First-principles data

Q: What does HSE06 give for O on N's site next to a vacancy of B in BN in F-43m (charge +1, spin 3/2, about C3v symmetry, nucleus: B with 4 N at 1.53 to 1.57 Å, 1.53 Å from the atom with the most spin, mean of 3 alike) (remark: a state with opposed spins is lower; not HSE06's ground state)?
A: The boron-11 quadrupole coupling constant (QCC) is 0.33 MHz, the η_Q is 0.07, the net spin within the atom's Voronoi cell is -0.005 electrons, the PAW-sphere s spin population of the atom is -0.005 electrons and the net p-electron spin within the atom's projector augmented-wave sphere is -0.012 electrons.